Calculated properties

titanium(IV) selenide (TiSe2) (Pbcn), (001) in-plane biaxial strain of -2.4%, no out-of-plane cell relaxation by PET-OMAD-S (machine-learned potential) → strain-induced change in total energy 11.76 meV/atom, mean biaxial stress (tension positive) -3.983 GPa
Hg4ZnSe2Te3 (R3m), (11-20) biaxial strain, ε = -3% by LC-ωPBE+SOC → strain-induced change in total energy 16.56 meV/atom, mean biaxial stress (tension positive) -2.976 GPa
beta-elemental tin (I41/amd), +0.5% strain applied along the [100] axis by GFN1-xTB (tight binding) (remark: doubtful: this method may have relaxed the cell to another structure than the given one) → strain-induced change in total energy -114.3 meV/atom, uniaxial stress (tension positive) -13.57 GPa
Cu3VS3Se (R3m), under uniaxial strain of +1.5% in the [11-20] direction, other dimensions fixed by WC → strain-induced change in total energy 1.000 meV/atom, uniaxial stress (tension positive) 1.078 GPa
CaZnP (C2/m), under uniaxial strain of +3% in the [010] direction, other dimensions fixed by r2SCAN+rVV10 → strain-induced change in total energy 6.275 meV/atom, uniaxial stress (tension positive) 3.078 GPa
θ-manganese mononitride (I4/mmm), +3% strain applied along the [110] axis by r2SCAN+rVV10 (remark: doubtful) → strain-induced change in total energy 5.517 meV/atom
InSbS3 (Cmc21), +1.2% strain applied along the [010] axis by r2SCAN+D3(BJ)-ATM → strain-induced change in total energy 0.327 meV/atom, uniaxial stress (tension positive) 0.356 GPa
CuPbAsO4 (P-1), (001) biaxial strain, ε = +1.5% by r²SCAN → strain-induced change in total energy 1.879 meV/atom, mean biaxial stress (tension positive) 1.271 GPa
Hf2TiSe6 (R-3), (0001) biaxial strain, ε = +3% by r2SCAN+D3(BJ) → strain-induced change in total energy 18.86 meV/atom, mean biaxial stress (tension positive) 3.968 GPa
tetragonal silicon(IV) sulfide, applied [110]–[001] shear of +2.25% by r²SCAN → strain-induced change in total energy 1.282 meV/atom, stress in shear 0.816 GPa
Ti3Pd5 (P4/mmm), (110) biaxial strain, ε = +0.8% by HSE → strain-induced change in total energy 1.905 meV/atom, mean biaxial stress (tension positive) 2.457 GPa
Ga3AlPAs3 (Pmm2), (001) biaxial strain, ε = +3% by optB86b-vdW → strain-induced change in total energy 13.48 meV/atom, mean biaxial stress (tension positive) 3.074 GPa